Computed values

r2SCAN+rVV10 with HSE06 band edges predicts that Pnma LaCrO3(110) on C2/c Nb2O5(100) has a valence band lineup (LaCrO<sub>3</sub> measured from Nb<sub>2</sub>O<sub>5</sub>) of 0.86 eV and a conduction band lineup (LaCrO<sub>3</sub> measured from Nb<sub>2</sub>O<sub>5</sub>) of 1.16 eV.

r2SCAN+rVV10 gives the ScGe(001) (Cmcm)/CaSnF<sub>6</sub>(01-12) (R-3) interface (remark: this method failed a lab check: work of separation) an interface separation energy of 1.60 J m⁻².

r2SCAN+rVV10 predicts that the Pd<sub>3</sub>Sn(110) (Pm-3m)/HfSiO<sub>4</sub>(101) (I4<sub>1</sub>/amd) interface has a shortest nearest-neighbor distance across the interface of 2.20 Å and an interface dipole potential of 0.22 eV.

r2SCAN+rVV10 predicts that the Cu<sub>3</sub>Sn(100) (Pmmn)/FeSn<sub>2</sub>(110) (I4/mcm) interface has an interface separation energy of 1.60 J m⁻², a shortest nearest-neighbor distance across the interface of 2.61 Å and a ΔΦ (Cu<sub>3</sub>Sn relative to FeSn<sub>2</sub>) of 0.23 eV.

r2SCAN+rVV10 predicts that the Ar(111) (Fm-3m)/V<sub>2</sub>O<sub>5</sub>(001) (P2<sub>1</sub>/m) interface has an interface separation energy of 0.12 J m⁻², a shortest nearest-neighbor distance across the interface of 3.47 Å and an interface dipole potential of -0.06 eV.

r2SCAN+rVV10 predicts that the WB<sub>2</sub>(0001) (P6<sub>3</sub>/mmc)/KCuO<sub>2</sub>(110) (Cmcm) interface has a shortest nearest-neighbor distance across the interface of 2.11 Å and an interface dipole potential of 2.22 eV.

r2SCAN+rVV10 with HSE06 band edges predicts that the Co<sub>2</sub>FeAl(100) (Fm-3m)/SrSnO<sub>3</sub>(010) (Pnma) interface (remark: this method failed a lab check: a barrier's change between two metals on one substrate) has a barrier height Φ<sub>Bn</sub> of 0.55 eV and a barrier height Φ<sub>Bp</sub> of 3.03 eV.

r2SCAN+rVV10 gives the Co<sub>2</sub>MnGe(111) (Fm-3m)/YCuS<sub>2</sub>(001) (Pnma) interface (remark: this method failed a lab check: work of separation) an interface separation energy of 1.65 J m⁻².

r2SCAN+rVV10 predicts that P-6m2 MoP(10-10) on Fm-3m TaC(100) has an interface separation energy of 2.23 J m⁻², a shortest nearest-neighbor distance across the interface of 1.83 Å and a ΔΦ (MoP relative to TaC) of 1.77 eV.

r2SCAN+rVV10 predicts that Fm-3m Pd(111) on P-3m1 MgI2(0001) (remark: this method failed a lab check: work of separation) has an interface separation energy of 0.69 J m⁻².

r2SCAN with HSE06 band edges gives CaSi on Si(111), with segregated As (remark: this method failed its lab check) a barrier height Φ<sub>Bn</sub> of 0.69 eV and a barrier height Φ<sub>Bp</sub> of 0.43 eV.

r2SCAN+rVV10 with HSE06 band edges gives the SrRuO<sub>3</sub>(100) (Pnma)/SiGe(110) (F-43m) interface (remark: this method failed a lab check: a barrier's change between two metals on one substrate) a barrier height Φ<sub>Bn</sub> of 0.84 eV and a barrier height Φ<sub>Bp</sub> of 0.17 eV.

r2SCAN+rVV10 with HSE06 band edges gives a film of GaAs(110) (F-43m) on YScO<sub>3</sub>(001) (Pnma) a valence band lineup (GaAs measured from YScO<sub>3</sub>) of 2.65 eV and a conduction band lineup (GaAs measured from YScO<sub>3</sub>) of -2.34 eV.

DFT (r2SCAN) gives CaSi on top of diamond(110) an interfacial energy of 3.51 J m⁻².

r2SCAN with HSE06 band edges gives Rh<sub>2</sub>P on top of diamond(110) (remark: this method failed its lab check) a barrier height Φ<sub>Bn</sub> of 4.30 eV and a barrier height Φ<sub>Bp</sub> of 0.99 eV.

DFT (r2SCAN) gives ScPt on Ge(001) an interfacial energy of 0.55 J m⁻².